First-principles data

At the PBE0-D3(BJ) level, the gas-phase reaction SeCl(SH) → SeCl + SH shows a Se-S internuclear distance to the outgoing ligand in the undissociated reactant of 2.148 Å, an overall Wiberg-Mayer bond order between the leaving ligand and the rest of the complex of 1.11, a k_rel (relaxed force constant) of the bond undergoing dissociation of 244 N/m, a net Bader charge on the leaving group in the reactant of -0.08 e and an electronic dissociation energy to frozen fragments of 264 kJ/mol.